{"formula": "tetragonal ScGeTaO6", "sg": "P4_2nm", "xc": "PBEsol", "remark": "without LO-TO splitting", "highest-frequency Γ mode without LO–TO splitting [1/cm]": 824}
{"formula": "NbMn2", "sg": "P63/mmc", "case": "neutral Mn vacancy (site 1 of 2), 36-atom cell, Nb-rich", "xc": "OFR2", "remark": "doubtful: it includes the strain energy of another functional's geometry", "defect formation enthalpy ΔHf [eV]": 2.33}
{"formula": "hexagonal La-Hf-Bi compound La3HfBi5", "sg": "P6_3/mcm", "case": "Zr_La defect, on 1 of 12 sublattice sites", "xc": "optPBE-vdW", "remark": "doubtful: it includes the strain energy of another functional's geometry", "substitutional energy [eV]": 2.35}
{"formula": "rhombohedral Sr-Cu-Ga compound Sr2CuGa", "sg": "R3m", "case": "Na_Sr defect (site 1 of 2), on 1 of 14 sublattice sites", "xc": "PBEsol", "substitutional energy [eV]": 0.71}